First-principles data

[r2SCAN+rVV10] tetragonal Zn2SbBr (space group I-42d): mean Bader atomic volume of zinc = 18.8 Å3, mean Bader atomic volume of antimony = 38.4 Å3, mean Bader atomic volume of bromine = 35.1 Å3